Computed values

When Mg$_{2}$Sn$_{3}$O$_{8}$ (#212) is calculated with DFT-r2SCAN, the average volume per atom is 12.7 Å^3/atom.

We ran r²SCAN+rVV10 on Sr(SH)Br (#186) and found that its net magnetic moment μ is 0.00 μ_B/atom.

When pyrochlore Er$_{2}$Pt$_{2}$O$_{7}$ is calculated with DFT-r2SCAN, the mass density is 10.72 g/cm^3 and the energy above the convex hull of competing phases is -143 meV/atom.

When BaAg2Au3 (Cmcm) is calculated with DFT-r2SCAN, the maximum zone-center phonon frequency without the nonanalytic correction is 193 1/cm, the lowest optic-mode frequency ω$_{opt}$,min is 41 1/cm and the Ba vibrational wavenumber (in phase with its own images) is 73.7 1/cm.